DFT results

Calculations on Ge$_2$Sb$_2$Se$_2$TeS$_2$ (Cm, monoclinic) with GGA-PBE (remark: doubtful: the cell and its end members may not have kept one structure) yield a ΔH$_{mix}$ relative to Ge$_2$Sb$_2$Se$_2$Te$_3$ (Cm) and Ge$_2$Sb$_2$Se$_2$S$_3$ (Cm) of 13.87 meV atom⁻¹.